1. α-cristobalite SiO2(101) with a single-silanol density of 4.9 nm⁻², band of the C-H stretch of CH bonded to two C and Hf (10 modes per cell) at the reacting site after the step O-H* + HfCp2Me2 → O-Hf(C5H5)2Me* + CH4, supercell cross-section 1.6 nm²: PBEsol (remark: not checked against measurements; the product may have lower forms) absolute IR intensity A per cell (E-field perpendicular to the surface) 6.7 km/mol